{"compound": "Sc2Cu2Zn3(100) surface", "space_group": "C2/m", "system": "thickness t = 12.5 Å", "method": "PBEsol", "surface energy γ [J m⁻²]": 1.5}
{"compound": "La2CuGa4Al3", "space_group": "C222", "system": "Si at the Ga position (site 2 of 3), site fraction 1/12", "method": "SG4", "remark": "doubtful: it includes the strain energy of another functional's geometry", "ΔE_sub [eV]": 0.4}
{"compound": "Ge8S3Se4Te", "space_group": "Pm", "system": "neutral S monovacancy (site 3 of 3), calculated in a cell of 32 atoms", "method": "LAK", "calculated largest gap near EF [eV]": 0.914, "calculated HOMO-LUMO energy gap ΔEHL [eV]": 0.914}
{"compound": "La3MnGaS7", "space_group": "P63", "system": "neutral O interstitial defect, calculated in a cell of 24 atoms", "method": "HSEsol", "remark": "not the ground state", "calculated largest gap near EF [eV]": 2.586, "calculated HOMO-LUMO energy gap ΔEHL [eV]": 2.586, "total magnetization of the cell [μB]": 10, "highest spin magnetic moment among all atomic sites [μB]": 4.475}
{"compound": "Sc2GeSe", "space_group": "R-3m", "system": "neutral Se monovacancy, supercell size: 28 atoms, reference: pure elements", "method": "LDA", "remark": "doubtful: it includes the strain energy of another functional's geometry", "E_form [eV]": 4.7}
{"compound": "Sn2Ge3SeTe4(100) surface", "space_group": "Imm2", "system": "thickness t = 4.2 Å", "method": "HSE06", "calculated band gap [eV]": 0.8}
{"compound": "ZnCdSn2O6", "space_group": "R3", "method": "LDA", "remark": "doubtful: it includes the strain energy of another functional's geometry", "CdSnO3–ZnSnO3 mixing energy (R3c endmembers as reference) [meV/atom]": 13.18}
{"compound": "Sr2Ag3In6", "space_group": "P-62m", "method": "PBEsol", "B0 [GPa]": 52}